Simulation summary

At the r2SCAN+D3(BJ) level, YSc4N5 in C2/m, No. 12 shows an enthalpy of formation of -2.2 eV/atom. At the GGA-PBEsol level, La6AgIn in P-6m2, No. 187 shows an enthalpy of formation of -0.2 eV/atom.